Computed values

When Fe$_6$Ge$_2$P (space group P$\bar{6}$2m) is calculated with r²SCAN, the average QTAIM atomic volume of Fe is 10.8 Å^3, the average QTAIM atomic volume of Ge is 14.8 Å^3 and the average QTAIM atomic volume of P is 13.0 Å^3.

When MoCr$_8$ (space group I4/mmm) is calculated with r²SCAN, the average QTAIM atomic volume of Mo is 16.8 Å^3 and the average QTAIM atomic volume of Cr is 12.8 Å^3.

We ran r²SCAN on Sc2Au3 (space group I4/mmm) and found that its average QTAIM atomic volume of Sc is 10.6 Å^3 and its average QTAIM atomic volume of Au is 24.2 Å^3.

We ran r2SCAN+U on Sr₂NdCu₂NbO₈ (space group I4/mcm) and found that its average QTAIM atomic volume of Sr is 16.3 Å^3, its average QTAIM atomic volume of Nd is 15.3 Å^3, its average QTAIM atomic volume of Cu is 9.6 Å^3, its average QTAIM atomic volume of Nb is 8.8 Å^3 and its average QTAIM atomic volume of O is 12.7 Å^3.

We ran r2SCAN+U on Ba$_4$MnRuO$_8$ (space group Cmmm) and found that its average QTAIM atomic volume of Ba is 23.1 Å^3, its average QTAIM atomic volume of Mn is 7.8 Å^3, its average QTAIM atomic volume of Ru is 9.7 Å^3 and its average QTAIM atomic volume of O is 13.3 Å^3.

When molybdenum(VI) oxide-II (space group P2$_1$/m) is calculated with r2SCAN+rVV10, the average QTAIM atomic volume of Mo is 9.2 Å^3 and the average QTAIM atomic volume of O is 13.4 Å^3.

We ran r²SCAN on Fe$_2$CoSi (space group Pmmm) and found that its average QTAIM atomic volume of Fe is 10.4 Å^3, its average QTAIM atomic volume of Co is 11.2 Å^3 and its average QTAIM atomic volume of Si is 11.8 Å^3.

We ran r²SCAN on Tl2Hg(SeO3)2 (space group R-3m) and found that its average QTAIM atomic volume of Tl is 26.6 Å^3, its average QTAIM atomic volume of Hg is 18.2 Å^3, its average QTAIM atomic volume of Se is 15.4 Å^3 and its average QTAIM atomic volume of O is 14.9 Å^3.

When SrCa$_2$PbBr$_8$ (space group P2/m) is calculated with r2SCAN+rVV10, the average QTAIM atomic volume of Sr is 19.4 Å^3, the average QTAIM atomic volume of Ca is 14.0 Å^3, the average QTAIM atomic volume of Pb is 25.1 Å^3 and the average QTAIM atomic volume of Br is 41.9 Å^3.

We ran r2SCAN+U+rVV10 on CsCo2AsBr8 (space group R-3) and found that its average QTAIM atomic volume of Cs is 38.6 Å^3, its average QTAIM atomic volume of Co is 14.0 Å^3, its average QTAIM atomic volume of As is 16.0 Å^3 and its average QTAIM atomic volume of Br is 35.2 Å^3.

We ran r²SCAN on Ti2Ru5GeB2 (space group P4/mbm) and found that its average QTAIM atomic volume of Ti is 9.4 Å^3, its average QTAIM atomic volume of Ru is 15.7 Å^3, its average QTAIM atomic volume of Ge is 12.4 Å^3 and its average QTAIM atomic volume of B is 7.3 Å^3.

We ran r2SCAN+U+rVV10 on SrFe$_2$Cl$_8$ (space group C2/c) and found that its average QTAIM atomic volume of Sr is 19.1 Å^3, its average QTAIM atomic volume of Fe is 11.1 Å^3 and its average QTAIM atomic volume of Cl is 32.9 Å^3.

When C$_{16}$H$_{12}$N$_2$S$_4$ (space group P$\bar{1}$) is calculated with r2SCAN+rVV10, the average QTAIM atomic volume of C is 9.9 Å^3, the average QTAIM atomic volume of H is 6.5 Å^3, the average QTAIM atomic volume of N is 13.0 Å^3 and the average QTAIM atomic volume of S is 27.8 Å^3.

When AlSeI (space group Pca2$_1$) is calculated with r2SCAN+rVV10, the average QTAIM atomic volume of Al is 6.4 Å^3, the average QTAIM atomic volume of Se is 38.2 Å^3 and the average QTAIM atomic volume of I is 52.6 Å^3.

We ran r²SCAN on ThRu$_2$P$_2$ (space group Pnma) and found that its average QTAIM atomic volume of Th is 19.9 Å^3, its average QTAIM atomic volume of Ru is 16.0 Å^3 and its average QTAIM atomic volume of P is 15.1 Å^3.

When YPd$_9$Al$_2$ (space group P4/mmm) is calculated with r²SCAN, the average QTAIM atomic volume of Y is 13.0 Å^3, the average QTAIM atomic volume of Pd is 17.4 Å^3 and the average QTAIM atomic volume of Al is 7.5 Å^3.